Computed values

Task: estimate the PET-OMat-S (machine-learned potential) result for Cu2Sn2AsP2Sb [C2].
Answer: formation energy 0.0 eV per atom

Q: What does SevenNet-0 (machine-learned potential) give for Te_P in Ti2PBi [No. 194] (1 in 8)?
A: The ΔE_sub is 1.0 eV.

Task: estimate the DFT (PBEsol) result for Ir substituting for Ta in rock-salt TaC [Fm-3m] (1 in 16).
Answer: ΔE_sub 4.5 eV

Q: What does DFT-LDA give for the MnBiS2Cl (010) surface [No. 62] (3.8 Å film) (remark: not the ground state)?
A: The electron affinity is 4.5 eV.